Calculated properties

formula, space group, system, functional, remark, net magnetic moment [μB/atom]
Sr2MnTeO6, Fm-3m, -, WC, not the ground state, 0.50
Sr2MnZnO2Se2, #8, -, HSE06, -, 0.00
Ti6CN5, #155, -, r²SCAN+rVV10, -, 0.28
CoCuPd8, #65, at a pressure of 9 GPa, LDA, -, 0.38
cubic MnZrF6, Fm-3m, +1% biaxial strain in the (001) plane, r²SCAN+rVV10, -, 0.62
HfWCu4, F-43m, -, HSE03, -, 0.55
V2AgPd5, #139, -, r²SCAN, not the ground state, 0.47
CrMo, Fd-3m, on the lattice of VMo, r²SCAN, -, 0.00